Crystal	Space group	Functional	B$_0$ [GPa]
LiIr$_4$Al$_3$	No. 139	r2SCAN+rVV10	233
ScRhZrRuTe$_2$	No. 160	r2SCAN meta-GGA	134
SnGe3(SeO3)8	P-1	r2SCAN+rVV10	39
Ti$_8$C$_3$N$_4$	No. 139	r2SCAN meta-GGA	254
Ta$_8$SbSe	No. 131	r2SCAN meta-GGA	194
Pd2AlGe	P21	r2SCAN meta-GGA	152
Sm$_2$MgSiO$_6$	No. 14	r2SCAN meta-GGA	178
CsLaSi2Te2O12	P-3	r2SCAN+rVV10	95